Q: What does ensemble Monte Carlo (on r2SCAN's valleys corrected by HSE06, with an input set by hand) give for ZnAl2S4 (space group Fd-3m) (bands: hse06, direction: fastest, kelvin: 300, field: 100, length: 50, mass: 0.27) (remark: with an input chosen by hand)?
A: The average electron velocity over the first 50 nm at 100 kV/cm is 1.32 10⁷ cm/s and the Monte Carlo electron mobility along the field is 320 cm²/Vs.

Q: What does r2SCAN meta-GGA give for GaTi3N4 (space group Pm-3m)?
A: The bulk modulus is 268 GPa.

Task: estimate the r2SCAN, with a core hole result for Cu1 Nb1 Te2 (space group P2₁/m, monoclinic).
Answer: site-averaged tellurium 3d5/2 XPS binding energy calculated with a core hole 572.75 eV and span of 3d5/2 XPS binding energies over all tellurium sites 0.45 eV

Task: estimate the HSE06 hybrid DFT result for O24 Sb14 W1 (space group P1, triclinic).
Answer: formation energy -1.31 eV atom⁻¹

Q: What does r2SCAN+U give for Ba1 Ni2 O8 Pr3 (space group Amm2, orthorhombic) (remark: 4f moments left out; the magnetic order is undecided)?
A: The net magnetization is 0.21 Bohr magnetons per atom.

Task: estimate the r2SCAN meta-GGA result for the (01-13) surface of Fe7Ni2 (space group P-3m1).
Answer: work function Φ 4.84 eV

Q: What does r2SCAN meta-GGA give for Sc5Se2 (space group C2/c)?
A: The resistivity ρ at 300 K is 274.6 uOhm cm.

Q: What does r2SCAN+U give for Co1 Na2 O7 V2 (space group P4̄2₁m, tetragonal)?
A: The crystallographic density Dx is 3.06 g/cm³ and the E_hull (compound itself excluded from the hull) is 12 meV/atom.

Q: What does r2SCAN meta-GGA give for B4 W1 Y1 (space group Pbam, orthorhombic)?
A: The r2SCAN-BTE κl ∥ a at 300 K is 36.84 W/(m·K), the κL along b at 300 K (r2SCAN, phonon BTE) is 33.20 W/(m·K), the phonon thermal conductivity along the c axis at 300 K from r2SCAN Boltzmann transport calculations is 54.17 W/(m·K), the r2SCAN BTE mean free path Λ50 at 50% thermal conductivity accumulation at 300 K is 235.9 nm, the κL (avg., isotopically pure, 300 K, r2SCAN-BTE) is 43.85 W/(m·K) and the 4-phonon to total scattering rate ratio for heat-carrying modes (phonon BTE, r2SCAN, 300 K) is 1.5 %.

Q: What does HSE06, on the structure from r2SCAN, of the electrons alone, at long wavelengths give for KO3 (space group I4/mcm)?
A: The optical anisotropy Δn is 0.198 and the n is 1.496.

Task: estimate the TASK result for Ba2 Ca1 O6 Te1 (space group Fm3̄m, cubic).
Answer: calculated smallest vertical gap minus fundamental gap at the TASK level 0.00 eV

Task: estimate the r2SCAN meta-GGA result for the (110) Mo1 Nb3 surface (space group Fm3̄m, cubic).
Answer: work function Φ 4.51 eV

Q: What does HSE06 hybrid DFT give for α-FeSO₄ (space group Cmcm, orthorhombic) (remark: without scattering by spins)?
A: The lattice thermal conductivity along the a axis at 300 K from the Boltzmann transport equation with HSE06 is 4.69 W/(m·K), the b-axis lattice thermal conductivity at 300 K (HSE06, phonon BTE) is 3.66 W/(m·K), the HSE06 lattice thermal conductivity κ_lat in the c direction at 300 K from the phonon Boltzmann equation is 3.06 W/(m·K), the average isotopically pure lattice thermal conductivity at 300 K (BTE, HSE06) is 3.82 W/(m·K) and the lattice contribution to the thermal conductivity at 300 K, maximum over all directions (Boltzmann transport, HSE06) is 4.69 W/(m·K).

Q: What does r2SCAN meta-GGA give for Cl6 Li2 U1 (space group P3̄1m, trigonal)?
A: The calculated bandgap is 1.08 eV.

Task: estimate the r2SCAN meta-GGA result for NbMo4 (space group C2/m).
Answer: crystallographic density Dx 9.87 g/cm³, E_hull (compound itself excluded from the hull) 14 meV/atom, cohesive energy 5.85 eV atom⁻¹ and density of states at the Fermi level 0.49 per eV per atom

Q: What does Boltzmann equation in r2SCAN give for Mg5CdO6 (space group C2/m)?
A: The lattice thermal conductivity anisotropy κ_max/κ_min at 300 K (r2SCAN) is 1.23, the minimum over directions of the r2SCAN lattice thermal conductivity (LTC) at 300 K is 8.16 W/(m·K), the r2SCAN average phonon linewidth-to-frequency ratio at 300 K is 1.6 % and the orientation-averaged phonon thermal conductivity at 300 K from r²SCAN Boltzmann transport calculations is 9.15 W/(m·K).

Q: What does Boltzmann equation in r2SCAN give for Al4 Ga2 O9 (space group C2/m, monoclinic) (temperature: 300, grain: 1)?
A: The orientation-averaged phonon thermal conductivity at 300 K from r²SCAN Boltzmann transport calculations is 20.29 W/(m·K), the lattice contribution to the thermal conductivity along the least conducting axis at 300 K, calculated by solving the BTE with the r²SCAN functional is 17.63 W/(m·K), the lattice thermal conductivity anisotropy ratio κ_max/κ_min at 300 K (BTE, r2SCAN) is 1.26, the r2SCAN BTE mode-averaged phonon linewidth normalized by frequency at 300 K is 0.85 %, the r2SCAN BTE coherent share of κ_lat at 300 K is 3.63 % and the isotropically averaged lattice contribution to the thermal conductivity at 300 K for a crystallite size of 1 nm (Boltzmann equation, r2SCAN functional) is 1.80 W/(m·K).

Q: What does r2SCAN meta-GGA give for Dy1 Ga3 (space group Pm3̄m, cubic)?
A: The crystallographic density Dx is 8.15 g/cm³, the E_hull (compound itself excluded from the hull) is 33 meV/atom and the density of states at the Fermi level is 0.42 per eV per atom.

Task: estimate the r2SCAN meta-GGA result for Be1 O4 Zn3 (space group I4̄2m, tetragonal).
Answer: highest longitudinal piezoelectric stress constant 0.85 C/m2, highest longitudinal piezoelectric charge constant 4.8 pC/N, maximum piezoelectric voltage constant g33 57.2 mV m/N, largest shear piezoelectric strain constant 8.5 pC/N, dh 0.0 pC/N and maximum thickness-extensional electromechanical coupling k_t² 3.2 %

Task: estimate the strained cells' levels (r2SCAN, without spin-orbit coupling) result for Al1 Bi3 S6 (space group Cmc2₁, orthorhombic).
Answer: DP constant for holes 1.8 eV

Q: What does r2SCAN meta-GGA give for Cu1 Hg2 Se3 (space group Cc, monoclinic)?
A: The formation energy is -0.20 eV atom⁻¹.

Task: estimate the r2SCAN+U result for LuV2O6 (space group P-1).
Answer: crystallographic density Dx 5.89 g/cm³ and E_hull (compound itself excluded from the hull) 65 meV/atom

Q: What does r2SCAN+rVV10 give for Li2 Se4 Si1 Zn1 (space group I4̄2m, tetragonal) (remark: or more)?
A: The highest hole effective mass in any crystal direction is 50 m0.

Q: What does r2SCAN+rVV10 give for La3 Sb5 Zr1 (space group P6₃/mcm, hexagonal)?
A: The net magnetization is 0.00 Bohr magnetons per atom.